regular Si–O bond, near-interface, SiO2 on 4H-SiC polar faces, 1.7 Å into the amorphous SiO2 from interface 1, the Si face, (0001), of 4H-SiC against SiO2, total charge 0, reaction: among the atoms of Si-O + HF, a step that breaks F-H and forms Si-F and O-H by RPBE (remark: one path at one site in one model; a more direct path may be much lower; not checked against measurements) -> ΔETS vs. neutral site + HF(g) 1.93 eV